1. 3C-SiC, germanium dopant on a silicon site (GeSi), electrically neutral, 1x10^20 defects/cc: HSE06 (partly with r2SCAN force constants) + T-matrix and Boltzmann transport (remark: the same calculation in r2SCAN missed its lab check; may not be converged in the phonon mesh) lattice thermal conductivity κ$_L$ at room temperature for a boundary mean free path of 20 nm 32.2 W/m-K, lattice thermal conductivity κ$_L$ at room temperature for a boundary mean free path of 100 nm 73.7 W/m-K, lattice thermal conductivity κ$_L$ at room temperature for a boundary mean free path of 1000 nm 132 W/m-K